[ωB97X-D3(BJ)] gaseous CuI⁺, doublet, cation of: copper monoiodide: interatomic distance d(Cu-I) = 2.437 Å
[PBE0-D3(BJ)] gaseous CuI: r(Cu-I) between the central atom and the ligand = 2.343 Å, IAO charge on the central Cu = 0.48 e, central-atom Cu charge from Bader charge analysis = 0.39 e